vdW-DF2 run on BaPbSn₂O₆ (space group Pmm2) finished: calculated largest spacing between adjacent energy levels near the Fermi level = 0.795 eV, calculated HOMO-LUMO energy gap ΔEHL = 0.795 eV
HSEsol run on YbIr (space group Pm-3m), (110) surface, 13.9 Å film (remark: doubtful) finished: DOS near EF (about ±0.2 eV) = 1.161 states/eV per atom
r2SCAN run on Mg3HgSe4 (space group Pmn21), Cd substituting for Hg, 1 in 4 finished: substitution energy = -1.08 eV
PBEsol run on VCr₅W₂ (space group C2) (remark: doubtful: it relaxed to a cell whose proportions differ from the given one's by over 8%) finished: average volume per atom = 12.6 Å³ per atom
HSE06+D3 run on CuC2NH2Br (space group P-1), sheet, 1 layer finished: thickness between the outermost atoms = 3.981 Å, a = 3.921 Å, b = 8.465 Å
r2SCAN run on (001)-oriented Na₂Cu₂ZrS₄ surface (space group C2/m), slab thickness = 19.5 Å finished: CBM depth below vacuum = 2.52 eV
HSE06 run on Ca₂Ir₂GaSi (space group P4mm), neutral antisite iridium on the calcium sublattice (8-fold site), 24 atoms per supercell, pure elements as reference (remark: doubtful: it includes the strain energy of another functional's geometry) finished: E_form = 2.46 eV
r²SCAN+D3(BJ) run on tetragonal antiperovskite Li₂HOCl, two-dimensional crystal, 2-layer stack (remark: doubtful) finished: CBM depth below vacuum = 8.14 eV